Relaxed structures from a DFT study of a Si vacancy near the interface of Hf0.5Zr0.5O2/SiO2 on Si(001)

They can include metastable forms and reference structures, such as a clean host or a free molecule. Learned potentials proposed many of the starting structures, and made any amorphous part.

A periodic cell (H4Hf17O130Si121Zr16, charge -4), relaxed in r2SCAN:
288
Lattice="10.8885 0 0 0 10.8885 0 1.0861 -0.355 38.0228" pbc="T T T"
O 2.902 2.691 0.159
O 8.373 8.073 0.22
Si 4.076 3.823 0.302
Si 9.51 9.238 0.284
Si 1.637 1.696 0.433
Si 2.055 7.022 0.391
Si 7.256 6.931 0.522
Si 4.163 9.355 0.47
Si 7.549 1.766 0.582
Si 9.23 3.539 0.633
Si 0.294 8.117 1.569
Si 2.875 0.019 1.654
Si 8.523 -0.014 1.735
Si 5.72 2.75 1.68
Si 3.071 5.429 1.742
Si 8.365 5.345 1.832
Si 5.691 8.15 1.786
Si 0.151 2.722 1.882
Si 4.326 1.343 3.019
Si 9.847 6.756 3.037
Si 1.582 9.49 3.043
Si 1.611 4.119 3.106
Si 7.09 9.532 3.091
Si 9.827 1.254 3.226
Si 6.98 4.06 3.197
Si 4.391 6.758 3.168
Si 5.684 -0.015 4.436
Si 2.983 2.706 4.419
Si 2.966 8.145 4.438
Si 8.459 8.12 4.413
Si 8.394 2.657 4.492
Si 0.28 5.454 4.495
Si 0.298 10.793 4.532
Si 5.7 5.424 4.576
Si 1.651 1.336 5.822
Si 9.771 4.064 5.82
Si 9.791 9.441 5.846
Si 4.344 9.493 5.825
Si 7.039 1.302 5.858
Si 4.317 4.036 5.855
Si 1.65 6.795 5.863
Si 7.107 6.796 5.861
Si 2.996 -0.02 7.2
Si 0.258 2.697 7.162
Si 5.698 2.692 7.206
Si 3.026 5.434 7.23
Si 8.435 5.417 7.236
Si 0.252 8.102 7.227
Si 5.721 8.142 7.223
Si 8.407 10.789 7.196
Si 9.758 1.318 8.496
Si 1.609 4.087 8.521
Si 1.627 9.482 8.546
Si 4.362 1.331 8.577
Si 7.041 4.051 8.589
Si 4.446 6.738 8.649
Si 9.777 6.781 8.628
Si 7.105 9.424 8.643
Si 5.743 -0.033 9.924
Si 11.096 -0.048 9.853
Si 2.977 2.748 9.868
Si 8.438 2.684 9.89
Si 11.118 5.365 9.928
Si 3.009 8.128 9.91
Si 5.87 5.435 10.12
Si 8.363 7.986 10.114
Si 1.587 1.345 11.117
Si 1.572 6.812 11.245
Si 7.044 1.371 11.309
Si 4.316 4.099 11.284
Si 9.581 4.187 11.263
Si 4.453 9.428 11.263
Si 9.71 9.539 11.27
Si 7.452 6.372 11.957
Si 3.005 0.027 12.429
Si 11.019 2.687 12.399
Si 2.964 5.53 12.631
Si 11.069 8.18 12.601
Si 8.322 -0.034 12.723
Si 5.664 2.756 12.668
Si 5.807 8.05 12.717
Si 9.342 6.881 13.585
Si 1.435 4.117 13.7
Si 6.957 4.421 13.723
Si 1.597 9.649 13.774
Si 4.228 1.372 13.933
Si 9.714 1.414 13.941
Si 4.204 6.977 14.103
Si 6.929 9.546 14.207
Si 10.649 5.33 14.775
Si 8.565 3.171 15.017
Si 2.551 2.597 15.053
Si 0.491 0.266 15.181
Si 3.216 8.84 15.244
Si 5.809 5.786 15.299
Si 5.018 10.481 15.271
Si 8.176 7.889 15.419
O 1.524 1.455 15.625
O 9.713 4.217 15.581
H 11.302 6.212 15.784
O 7.013 6.795 15.792
O 7.89 2.489 16.36
O 3.056 3.353 16.407
O 11.173 10.328 16.596
H 5.296 0.006 16.679
O 5.141 5.349 16.728
O 2.451 8.701 16.729
O 8.911 8.121 16.895
Si 1.25 9.428 17.561
Si 7.778 2.774 17.949
Si 2.545 3.429 17.938
O 1.014 4.012 17.986
O 10.015 5.963 17.959
O 6.364 3.532 18.164
Si 5.246 4.695 18.18
Si 9.756 7.55 18.16
O 11.182 8.313 18.241
O 9.177 3.504 18.393
O 2.641 1.961 18.591
O 3.731 4.303 18.65
Si 10.453 4.523 18.569
O 1.946 10.315 18.727
O 7.539 1.437 18.814
O 5.852 5.69 19.31
Si 2.057 0.818 19.56
O 8.966 7.776 19.594
O 11.436 1.316 19.915
O 6.641 10.108 19.935
O 10.693 4.735 20.148
Si 7.522 0.581 20.186
O 9.11 0.275 20.428
Si 6.367 5.27 20.797
O 2.929 0.655 20.902
O 7.822 4.618 21.022
Si 10.354 1.062 21.064
Si 9.195 8.048 21.188
Hf 5.994 8.862 21.306
O 5.297 4.216 21.45
O 6.376 6.734 21.513
O 10.406 8.984 21.499
O 7.048 1.277 21.558
O 3.27 5.794 21.683
Zr 9.725 4.515 21.803
O 10.008 2.455 21.882
O 4.141 8.274 21.858
O 7.873 8.656 22.018
O 9.333 6.65 22.058
O 1.554 7.709 22.146
O 2.878 3.189 22.205
Si 3.914 4.414 22.236
O 10.974 0.31 22.358
Si 3.028 7.223 22.385
O 5.396 10.331 22.549
Hf 3.195 1.097 22.834
O 11.309 4.815 23.135
Zr 0.685 9.254 23.109
O 2.566 10.007 23.267
Zr 7.58 6.687 23.353
Hf 6.591 0.912 23.497
O 4.958 2.022 23.553
O 1.592 1.845 23.741
O 6.445 5.066 23.839
O 3.849 4.66 23.885
O 8.851 4.901 23.918
Hf 10.434 1.59 23.969
O 8.413 2.006 23.971
O 3.343 7.255 24.049
O 5.879 7.668 24.064
Zr 4.426 9.264 24.15
Hf 1.876 3.854 24.205
O 11.462 7.858 24.671
O 10.64 -0.215 24.769
Zr 10.43 6.037 24.752
O 8.733 7.477 24.814
O 6.27 10.197 24.857
O 3.743 0.352 25.034
Zr 7.479 3.643 25.024
Hf 5.038 5.992 25.047
O 10.99 3.132 25.27
O 6.597 1.71 25.538
O 1.398 5.512 25.461
Zr 4.568 2.211 25.882
O 2.692 3.057 25.948
O 5.551 4.106 25.995
Hf 2.128 7.351 26.055
O 3.71 8.775 26.056
O 6.7 6.305 26.341
O 8.646 9.744 26.534
O 9.81 6.02 26.641
O 3.73 6.098 26.554
Zr 6.836 -0.244 26.763
Hf 8.287 7.578 26.829
Hf 10.527 10.471 26.81
O 1.461 0.827 26.914
O 8 3.755 26.905
O 1.238 9.148 26.897
Zr 3.031 10.5 26.924
O 9.943 1.505 27.05
Hf 0.926 2.769 27.176
O 4.766 0.72 27.416
O 6.554 8.809 27.616
Zr 6.43 4.841 27.929
O 1.823 6.911 28.075
O 9.922 7.937 28.121
O 7.364 1.073 28.209
O 10.362 3.934 28.241
Hf 8.855 2.51 28.394
O 2.175 3.87 28.358
Zr 3.394 5.553 28.585
O 8.014 6.147 28.573
O 4.725 3.883 28.817
Hf 9.938 5.87 28.804
O 5.212 6.504 28.891
O 2.748 9.697 28.932
O 10.606 10.377 28.916
Zr 11.685 8.529 29.034
Zr 5.587 1.886 29.11
O 0.941 1.91 29.423
O 7.273 3.454 29.419
Hf 5.811 8.369 29.457
O 5.415 10.454 29.733
O 3.698 1.491 29.875
Hf 2.412 3.028 30.194
O 11.03 6.96 30.215
O 9.254 1.898 30.316
O 2.779 5.224 30.467
O 7.418 8.205 30.471
Zr 10.906 0.536 30.633
Hf 3.607 10.369 30.55
O 9.55 4.661 30.81
O 4.418 8.461 30.972
O 0.898 9.376 30.971
O 5.867 2.54 31.314
Zr 7.894 3.242 31.429
O 1.996 0.851 31.68
O 1.07 3.656 31.703
Si 10.597 4.479 32.014
Si 7.736 8.433 32.031
O 3.54 3.42 32.086
O 7.122 4.977 32.168
Hf 11.177 7.867 32.202
O 9.188 7.875 32.335
O 9.912 0.157 32.379
O 2.39 7.244 32.38
O 7.495 9.988 32.39
Zr 2.507 5.189 32.526
Si 4.858 2.641 32.57
O 7.822 1.742 32.737
O 11.235 5.801 32.688
O 3.278 9.865 32.789
O 6.536 7.633 32.875
Si 8.435 0.282 33.005
O 4.282 1.178 33.004
O 4.771 5.975 33.041
Hf 4.08 7.971 33.013
Si 2.791 0.496 33.062
O 9.82 3.583 33.164
Si 6.415 5.975 33.186
O 5.441 3.356 33.932
O 11.219 8.718 34.023
O 1.967 0.785 34.396
O 2.465 5.224 34.516
O 8.288 0.083 34.634
O 7.222 5.855 34.611
Si 10.029 3.444 34.808
O 3.459 7.644 34.911
O 11.548 2.881 35.183
O 8.837 2.519 35.363
O 3.515 2.551 35.441
O 9.679 4.915 35.377
O 9.296 7.467 35.362
Si 1.994 1.946 35.535
Si 5.14 2.818 35.452
Si 2.492 6.48 35.528
Si 10.795 8.143 35.454
Si 7.847 1.26 35.646
O 6.236 1.597 35.598
Si 8.525 6.059 35.572
O 11.87 6.999 35.843
O 5.47 3.801 36.72
O 10.839 9.22 36.71
O 1.914 1.246 37.001
O 2.923 5.901 36.995
O 8.18 0.788 37.15
O 7.915 5.975 37.081
H 10.799 3.61 37.327
H 5.904 9.576 37.286
O 4.171 7.868 37.998

A periodic cell (H4Hf17O130Si121Zr16, charge -3, net moment 1 μB), relaxed in r2SCAN:
288
Lattice="10.8885 0 0 0 10.8885 0 1.0861 -0.355 38.0228" pbc="T T T"
O 2.899 2.69 0.141
O 8.37 8.07 0.2
Si 4.074 3.82 0.31
Si 9.506 9.235 0.285
Si 1.636 1.696 0.438
Si 2.051 7.021 0.396
Si 7.251 6.933 0.525
Si 4.157 9.352 0.467
Si 7.548 1.763 0.593
Si 9.226 3.538 0.634
Si 0.29 8.116 1.571
Si 2.873 0.017 1.653
Si 5.716 2.746 1.685
Si 3.068 5.428 1.745
Si 8.521 10.87 1.741
Si 8.362 5.345 1.831
Si 5.686 8.152 1.786
Si 0.148 2.724 1.883
Si 4.321 1.341 3.022
Si 9.842 6.755 3.039
Si 1.579 9.49 3.044
Si 1.607 4.12 3.109
Si 7.086 9.531 3.094
Si 9.826 1.254 3.228
Si 6.978 4.06 3.198
Si 4.389 6.758 3.169
Si 5.681 -0.015 4.44
Si 2.98 2.707 4.422
Si 2.964 8.145 4.441
Si 8.456 8.12 4.417
Si 8.393 2.657 4.495
Si 0.276 5.456 4.498
Si 0.296 10.794 4.535
Si 5.699 5.424 4.579
Si 1.648 1.338 5.825
Si 9.768 4.066 5.823
Si 9.788 9.443 5.848
Si 4.34 9.494 5.828
Si 7.036 1.303 5.86
Si 4.314 4.037 5.857
Si 1.646 6.797 5.866
Si 7.104 6.796 5.864
Si 2.993 -0.018 7.203
Si 0.255 2.699 7.165
Si 5.695 2.694 7.208
Si 3.022 5.436 7.232
Si 8.432 5.418 7.239
Si 0.249 8.104 7.23
Si 5.718 8.144 7.225
Si 8.404 10.79 7.199
Si 9.754 1.321 8.499
Si 1.605 4.09 8.523
Si 1.624 9.485 8.548
Si 4.358 1.332 8.579
Si 7.037 4.053 8.591
Si 9.775 6.783 8.631
Si 7.102 9.425 8.645
Si 4.442 6.741 8.65
Si 5.74 -0.03 9.925
Si 11.092 -0.045 9.854
Si 8.435 2.687 9.891
Si 2.974 2.75 9.869
Si 11.115 5.368 9.93
Si 3.006 8.131 9.911
Si 5.865 5.438 10.119
Si 8.361 7.989 10.116
Si 1.584 1.347 11.118
Si 1.568 6.816 11.246
Si 7.04 1.373 11.31
Si 4.312 4.102 11.284
Si 9.577 4.19 11.263
Si 4.45 9.429 11.263
Si 9.706 9.544 11.272
Si 7.447 6.377 11.953
Si 3.003 0.029 12.428
Si 11.013 2.689 12.398
Si 2.96 5.531 12.631
Si 11.066 8.184 12.602
Si 8.317 -0.03 12.725
Si 5.66 2.758 12.667
Si 5.802 8.052 12.718
Si 9.338 6.885 13.585
Si 1.428 4.119 13.697
Si 6.957 4.428 13.71
Si 1.594 9.653 13.772
Si 4.224 1.374 13.933
Si 9.707 1.42 13.943
Si 4.2 6.975 14.104
Si 6.923 9.55 14.206
Si 10.645 5.334 14.775
Si 2.544 2.599 15.046
Si 8.559 3.184 15.011
Si 0.488 0.273 15.176
Si 3.211 8.839 15.24
Si 5.811 5.785 15.291
Si 5.011 10.482 15.272
Si 8.167 7.893 15.414
O 1.52 1.46 15.634
O 9.708 4.224 15.588
H 11.3 6.212 15.788
O 7.007 6.797 15.796
O 7.866 2.519 16.359
O 3.054 3.368 16.397
O 11.163 10.327 16.591
H 5.287 0.005 16.683
O 5.161 5.326 16.727
O 2.442 8.692 16.726
O 8.898 8.124 16.898
Si 1.239 9.422 17.545
Si 7.777 2.78 17.947
Si 2.547 3.437 17.923
O 1.015 4.019 17.99
O 10.006 5.964 17.967
O 6.372 3.535 18.222
Si 5.247 4.693 18.182
Si 9.748 7.553 18.153
O 11.172 8.315 18.246
O 9.18 3.5 18.402
O 2.637 1.965 18.572
Si 10.452 4.523 18.559
O 3.731 4.301 18.652
O 1.934 10.311 18.717
O 7.557 1.429 18.801
O 5.835 5.703 19.32
Si 2.045 0.82 19.525
O 8.96 7.774 19.599
O 11.43 1.326 19.903
O 6.65 10.108 19.929
O 10.688 4.733 20.147
Si 7.525 0.584 20.173
O 9.107 0.273 20.45
Si 6.358 5.263 20.794
O 2.92 0.654 20.872
O 7.817 4.621 21.033
Si 10.36 1.066 21.056
Si 9.19 8.043 21.186
Hf 5.999 8.843 21.272
O 7.038 1.286 21.544
O 5.296 4.202 21.453
O 6.363 6.718 21.534
O 10.394 8.984 21.517
O 3.273 5.792 21.699
Zr 9.718 4.519 21.787
O 10.011 2.454 21.89
O 4.15 8.272 21.914
O 7.861 8.643 22.015
O 9.331 6.65 22.068
O 2.852 3.196 22.186
Si 3.91 4.4 22.226
O 1.551 7.703 22.163
O 10.997 0.316 22.349
Si 3.023 7.217 22.402
O 5.436 10.298 22.538
Hf 3.155 1.088 22.789
O 11.295 4.844 23.135
Zr 0.681 9.26 23.108
O 2.564 10.006 23.253
Zr 7.582 6.678 23.355
Hf 6.591 0.908 23.47
O 4.925 1.991 23.521
O 1.584 1.856 23.742
O 3.856 4.623 23.887
O 8.849 4.913 23.948
O 6.454 5.046 23.854
Hf 10.426 1.592 23.951
O 8.405 2.006 23.973
O 3.337 7.234 24.071
O 5.879 7.641 24.098
Zr 4.44 9.246 24.129
Hf 1.85 3.871 24.176
O 11.47 7.88 24.689
O 10.628 -0.207 24.772
Zr 10.431 6.058 24.754
O 8.731 7.503 24.819
O 6.283 10.2 24.852
O 3.752 0.341 24.997
Hf 5.04 5.963 25.037
Zr 7.484 3.636 25.052
O 10.972 3.135 25.262
O 6.579 1.72 25.518
O 1.397 5.532 25.466
Zr 4.488 2.194 25.738
O 2.655 3.1 25.928
O 5.588 4.086 26.021
Hf 2.15 7.381 26.042
O 3.723 8.803 26.049
O 6.711 6.327 26.366
O 9.798 6.041 26.647
O 3.755 6.092 26.56
O 8.643 9.776 26.57
Zr 6.814 -0.191 26.747
Hf 8.308 7.63 26.824
Hf 10.541 10.481 26.814
O 1.448 0.837 26.916
O 1.259 9.158 26.913
Zr 3.073 10.565 26.925
O 8.008 3.774 26.953
O 9.94 1.517 27.082
Hf 0.928 2.774 27.152
O 4.847 0.811 27.397
O 6.527 8.846 27.613
Zr 6.493 4.94 27.929
O 1.865 6.891 28.084
O 9.955 7.953 28.114
O 7.336 1.158 28.217
O 10.404 3.963 28.25
Hf 8.896 2.54 28.439
O 2.24 3.792 28.378
O 4.891 3.697 28.546
Zr 3.356 5.503 28.54
O 8.032 6.192 28.601
Hf 9.964 5.901 28.802
O 5.21 6.442 28.905
O 2.786 9.711 28.931
O 10.616 10.37 28.926
Zr 0.834 8.547 29.032
Zr 5.63 1.873 29.221
O 0.911 1.901 29.448
Hf 5.788 8.363 29.439
O 7.303 3.481 29.461
O 5.434 10.487 29.764
O 3.729 1.499 29.905
O 11.076 6.959 30.201
O 9.255 1.891 30.344
Hf 2.379 2.977 30.25
O 2.901 5.126 30.445
O 7.388 8.211 30.453
Hf 3.607 10.366 30.572
Zr 10.898 0.513 30.653
O 9.56 4.674 30.817
O 4.422 8.472 30.963
O 0.928 9.381 30.971
O 5.858 2.507 31.318
Zr 7.927 3.252 31.467
O 2.002 0.869 31.681
O 1.072 3.687 31.724
Si 10.596 4.504 32.034
Si 7.728 8.428 32.014
O 3.528 3.378 32.133
O 7.103 4.966 32.165
Hf 11.183 7.874 32.209
O 2.409 7.225 32.342
O 9.19 7.875 32.282
O 9.903 0.134 32.389
O 7.486 9.979 32.383
Zr 2.53 5.183 32.543
Si 4.857 2.607 32.597
O 7.815 1.727 32.734
O 11.24 5.821 32.704
O 3.243 9.847 32.78
O 6.533 7.622 32.861
Si 8.424 0.266 33.017
O 4.296 1.13 32.999
O 4.764 5.966 33.041
Hf 4.08 7.965 33.019
Si 2.785 0.485 33.072
O 9.803 3.593 33.159
Si 6.41 5.968 33.191
O 5.456 3.33 33.937
O 11.214 8.715 34.017
O 1.96 0.78 34.397
O 2.471 5.218 34.511
O 8.271 0.067 34.638
O 7.218 5.85 34.606
Si 10.02 3.437 34.816
O 3.445 7.638 34.893
O 11.544 2.878 35.164
O 8.826 2.504 35.343
O 9.289 7.462 35.339
O 3.513 2.545 35.422
O 9.668 4.909 35.374
Si 1.99 1.945 35.539
Si 5.14 2.805 35.469
Si 2.484 6.475 35.534
Si 10.786 8.138 35.455
O 6.23 1.579 35.608
Si 8.518 6.056 35.578
Si 7.84 1.245 35.659
O 11.859 6.984 35.817
O 5.471 3.799 36.719
O 10.84 9.212 36.703
O 1.909 1.249 37
O 2.917 5.901 36.991
O 7.906 5.978 37.078
O 8.19 0.782 37.154
H 10.786 3.597 37.319
H 5.896 9.572 37.28
O 4.165 7.865 37.986

A periodic cell (H4Hf17O130Si121Zr16, charge -3, net moment 1 μB), relaxed in r2SCAN:
288
Lattice="10.8885 0 0 0 10.8885 0 1.0861 -0.355 38.0228" pbc="T T T"
O 2.869 2.705 0.14
O 8.334 8.089 0.196
Si 4.045 3.834 0.301
Si 9.476 9.248 0.274
Si 1.606 1.71 0.429
Si 2.021 7.032 0.389
Si 7.217 6.95 0.512
Si 4.123 9.368 0.455
Si 7.519 1.776 0.586
Si 9.194 3.553 0.626
Si 2.838 0.031 1.642
Si 0.257 8.127 1.56
Si 8.493 -0.005 1.732
Si 5.684 2.758 1.674
Si 3.038 5.44 1.737
Si 8.322 5.362 1.817
Si 5.651 8.167 1.773
Si 0.116 2.737 1.873
Si 4.284 1.355 3.009
Si 9.8 6.772 3.023
Si 1.543 9.505 3.03
Si 1.574 4.131 3.099
Si 7.051 9.547 3.08
Si 9.794 1.268 3.22
Si 6.943 4.077 3.185
Si 4.356 6.772 3.158
Si 5.642 -0.001 4.422
Si 2.942 2.714 4.414
Si 8.42 8.139 4.407
Si 2.926 8.16 4.423
Si 8.36 2.677 4.479
Si 0.227 5.465 4.474
Si 0.266 10.811 4.527
Si 5.662 5.435 4.568
Si 1.617 1.345 5.83
Si 6.992 1.331 5.832
Si 4.271 4.048 5.845
Si 9.744 4.068 5.817
Si 1.585 6.813 5.827
Si 7.074 6.805 5.846
Si 4.3 9.511 5.808
Si 9.747 9.471 5.839
Si 2.964 -0.01 7.206
Si 8.368 -0.043 7.172
Si 0.228 2.707 7.178
Si 5.645 2.694 7.199
Si 2.933 5.437 7.183
Si 8.401 5.42 7.22
Si 0.217 8.129 7.21
Si 5.679 8.156 7.188
Si 9.716 1.347 8.521
Si 1.593 4.079 8.549
Si 1.582 9.501 8.55
Si 4.319 1.338 8.595
Si 7.003 4.051 8.565
Si 4.322 6.766 8.553
Si 9.76 6.781 8.598
Si 7.037 9.498 8.578
Si 5.713 -0.008 9.943
Si 11.06 -0.034 9.867
Si 8.347 2.674 9.924
Si 2.976 2.755 9.928
Si 11.128 5.411 9.931
Si 2.973 8.147 9.904
Si 5.649 5.394 9.957
Si 8.366 8.114 9.971
Si 1.552 1.348 11.152
Si 9.698 4.082 11.236
Si 7.046 6.685 11.349
Si 1.621 6.789 11.275
Si 4.372 9.48 11.27
Si 9.702 9.547 11.307
Si 6.978 1.372 11.382
Si 4.381 4.005 11.408
Si 2.978 0.055 12.466
Si 11.009 2.622 12.504
Si 11.131 8.191 12.578
Si 2.987 5.453 12.675
Si 5.71 8.091 12.692
Si 8.337 -0.006 12.756
Si 8.318 5.249 12.751
Si 5.875 2.83 12.895
Si 1.459 4.036 13.773
Si 9.708 6.853 13.835
Si 1.629 9.615 13.796
Si 4.311 1.338 13.921
Si 9.547 1.552 14.063
Si 4.413 6.715 14.133
Si 6.994 9.473 14.178
Si 8.104 3.653 15.024
Si 2.617 2.508 15.069
Si 10.809 5.244 15.054
Si 0.446 0.271 15.203
Si 3.296 8.69 15.237
Si 5.065 10.386 15.238
Si 6.245 5.413 15.386
Si 8.267 7.845 15.442
O 1.548 1.4 15.643
O 9.542 4.335 15.632
O 7.139 6.733 15.818
H 0.717 5.823 16.162
O 7.706 2.685 16.373
O 3.067 3.324 16.417
O 11.185 10.28 16.602
H 5.339 -0.111 16.654
O 2.486 8.649 16.712
O 5.338 5.188 16.757
O 8.954 8.148 16.93
Si 1.287 9.386 17.54
Si 2.55 3.42 17.938
Si 7.751 2.775 17.975
O 1.006 3.974 18.017
O 9.996 5.948 18.015
Si 5.271 4.646 18.25
Si 9.789 7.545 18.183
O 11.234 8.274 18.26
O 9.174 3.473 18.435
O 6.362 3.469 18.476
O 2.664 1.958 18.605
Si 10.444 4.494 18.585
O 7.617 1.354 18.743
O 3.719 4.32 18.65
O 1.987 10.29 18.698
O 5.818 5.721 19.354
Si 2.066 0.791 19.526
O 8.992 7.782 19.618
O 11.44 1.277 19.891
O 6.665 10.078 19.92
Si 7.542 0.558 20.145
O 10.699 4.714 20.17
O 9.116 0.246 20.471
Si 6.359 5.255 20.813
O 2.925 0.625 20.883
Si 10.375 1.043 21.054
O 7.822 4.625 21.064
Si 9.204 8.038 21.207
Hf 6.008 8.825 21.267
O 7.036 1.277 21.507
O 5.301 4.19 21.472
O 10.403 8.982 21.542
O 6.365 6.709 21.559
O 3.278 5.777 21.718
Zr 9.721 4.503 21.802
O 10.028 2.437 21.883
O 4.158 8.26 21.927
O 7.866 8.631 22.024
O 9.346 6.643 22.087
O 2.85 3.184 22.194
Si 3.913 4.383 22.241
O 1.558 7.693 22.176
O 11.025 0.311 22.353
Si 3.03 7.206 22.412
O 5.451 10.284 22.529
Hf 3.155 1.079 22.795
O 11.298 4.833 23.149
Zr 0.693 9.254 23.122
O 2.577 9.994 23.265
Hf 6.602 0.906 23.44
Zr 7.588 6.669 23.361
O 4.936 1.981 23.503
O 1.589 1.849 23.76
Hf 10.432 1.585 23.947
O 3.863 4.598 23.905
O 6.457 5.038 23.865
O 8.41 2.005 23.958
O 8.853 4.908 23.961
O 3.346 7.219 24.081
O 5.887 7.635 24.112
Zr 4.454 9.239 24.126
Hf 1.851 3.862 24.19
O 11.476 7.874 24.701
O 10.627 -0.213 24.774
Zr 10.435 6.054 24.76
O 8.735 7.502 24.825
O 6.288 10.203 24.84
O 3.755 0.344 24.996
Hf 5.043 5.96 25.044
Zr 7.489 3.628 25.055
O 10.97 3.126 25.269
O 6.583 1.717 25.507
O 1.398 5.525 25.478
Zr 4.493 2.206 25.715
O 2.655 3.092 25.947
O 5.593 4.086 26.034
Hf 2.154 7.376 26.048
O 3.724 8.803 26.049
O 6.708 6.332 26.374
O 3.759 6.089 26.569
O 8.638 9.779 26.569
Zr 6.812 -0.187 26.734
O 9.797 6.039 26.652
Hf 8.306 7.632 26.824
Hf 10.539 10.477 26.814
O 1.449 0.834 26.918
O 1.262 9.158 26.914
Zr 3.071 10.563 26.915
O 8.008 3.776 26.956
O 9.936 1.512 27.087
Hf 0.923 2.771 27.16
O 4.828 0.831 27.39
O 6.519 8.856 27.609
Zr 6.491 4.944 27.933
O 1.867 6.894 28.089
O 9.957 7.958 28.109
O 7.324 1.162 28.21
O 10.396 3.961 28.255
Hf 8.889 2.538 28.436
O 2.226 3.8 28.387
Zr 3.361 5.502 28.546
O 4.878 3.723 28.563
O 8.032 6.196 28.605
Hf 9.962 5.901 28.799
O 5.208 6.454 28.91
O 2.785 9.714 28.927
O 10.612 10.371 28.927
Zr 0.835 8.548 29.03
Zr 5.615 1.878 29.208
O 0.901 1.901 29.447
Hf 5.779 8.376 29.433
O 7.293 3.48 29.458
O 5.423 10.5 29.76
O 3.717 1.507 29.904
O 11.069 6.963 30.201
O 9.244 1.892 30.345
Hf 2.366 2.982 30.252
O 7.38 8.225 30.445
O 2.889 5.134 30.451
Hf 3.597 10.375 30.569
Zr 10.887 0.515 30.651
O 9.547 4.678 30.816
O 4.415 8.483 30.965
O 0.925 9.386 30.97
O 5.846 2.51 31.315
Zr 7.913 3.254 31.461
O 1.991 0.875 31.679
O 1.057 3.691 31.725
Si 10.582 4.51 32.032
Si 7.715 8.434 32.007
O 3.513 3.381 32.134
O 7.088 4.969 32.157
Hf 11.17 7.879 32.201
O 2.395 7.231 32.341
O 9.178 7.881 32.279
O 9.89 0.135 32.389
O 7.471 9.983 32.383
Zr 2.515 5.188 32.539
Si 4.844 2.612 32.592
O 7.803 1.732 32.736
O 11.225 5.826 32.703
O 3.23 9.854 32.782
O 6.52 7.625 32.85
Si 8.411 0.27 33.014
O 4.283 1.137 33.002
O 4.749 5.971 33.037
Hf 4.067 7.972 33.012
Si 2.772 0.491 33.07
O 9.786 3.601 33.159
Si 6.394 5.972 33.18
O 5.441 3.338 33.934
O 11.2 8.723 34.011
O 1.942 0.789 34.392
O 2.454 5.224 34.511
O 8.255 0.073 34.637
O 7.202 5.855 34.597
Si 10 3.446 34.813
O 3.431 7.644 34.892
O 11.524 2.889 35.164
O 8.809 2.513 35.345
O 9.272 7.47 35.334
O 3.495 2.553 35.421
O 9.649 4.917 35.376
Si 10.769 8.147 35.446
Si 1.97 1.955 35.531
Si 5.121 2.814 35.461
Si 2.467 6.483 35.528
O 6.211 1.589 35.607
Si 8.499 6.066 35.568
Si 7.821 1.253 35.652
O 11.842 6.996 35.818
O 5.448 3.809 36.714
O 10.816 9.223 36.695
O 1.883 1.259 36.993
O 2.895 5.907 36.988
O 8.166 0.789 37.15
O 7.878 5.994 37.067
H 10.758 3.611 37.313
H 5.862 9.587 37.268
O 4.131 7.88 37.982
